First-principles data

When tetragonal Zr₆N₅ (I4/mmm, No. 139) is calculated with isotropic Eliashberg theory in r²SCAN, the superconducting temperature by isotropic Eliashberg theory is 20.7 K.